α-cristobalite SiO2(101) with 4.9 single silanols per nm², band of the wag of CH2 bonded to C and N (one mode per cell) at the reacting site before the step O-Hf(NEtMe)(OH)2* + H2O → O-Hf(OH)3* + HNEtMe (earlier: Hf(NEtMe)4 binds at O-H and loses NEtMe as HNEtMe, then H2O replaces the grafted group's NEtMe with OH, releasing HNEtMe (twice)), 1.6 nm² cell by GGA-PBEsol (remark: not checked against measurements; rough, from few k-points) => integrated IR absorption intensity per cell, summed over both in-plane polarisations 2.7 km/mol